Simulation summary

Al4Be5Fe2 (space group No. 12) (-1.2% biaxial strain in the (001) plane) was studied in GGA-PBE, where its a-axis length equals 7.445 Å, its b-axis lattice constant equals 4.319 Å, its length of lattice vector c equals 7.854 Å, its theoretical density equals 3.595 g/cm3, its mean nearest-neighbor separation equals 2.289 Å and its minimum first-shell distance around Al equals 2.456 Å.